DFT results

V_O in a-In-Ga-Zn-O (In:Ga:Zn = 3:1:2), mean value over samples
functional: r²SCAN + transition-state theory
remark: a learned potential made the glass; not checked against measurements
log10 of the defect's diffusivity in cm²/s (charge +2, at 100 °C): -20.0
log10 of the defect's diffusivity in cm²/s (charge +2, at 200 °C): -16.0
log10 of the defect's diffusivity in cm²/s (charge +2, at 300 °C): -13.4
log10 of the defect's diffusivity in cm²/s (charge +2, at 400 °C): -11.6

fluorinated α-Al2O3(0001), with 15.3 F per nm², ligand transfer F* + SiCl4 → Cl* + SiFCl3, which hands Cl to a top Al atom (originally bonded to 3 O and 3 F), 1.37 nm² cell
functional: r²SCAN+rVV10
zero-point correction to the activation barrier (from the adsorbed state): -0.01 eV
zero-point correction to the transition-state energy (relative to the separated reactants): 0.00 eV
zero-point correction to the adsorption energy before reaction: 0.01 eV

tetragonal HfO2:Sn (P42/nmc, Sn at 3.12% of cations), relaxed lattice parameters and positions (zero stress), one Hf31SnO64 SQS, no configurational averaging
functional: LDA
remark: the same calculation in r2SCAN+rVV10 missed its lab check; functionals disagree widely
mean static permittivity (at fixed strain): 59.7
lowest principal static permittivity (at fixed strain): 21.9
middle principal static permittivity (at fixed strain): 77.4
highest principal static permittivity (at fixed strain): 79.8

zinc-doped wurtzite BeO (16.7% of cation sites), relaxed lattice parameters and positions (zero stress), one Be40Zn8O48 SQS, no configurational averaging
functional: r²SCAN+rVV10
remark: not checked against measurements
longitudinal sound speed along c at open circuit: 10.51 km/s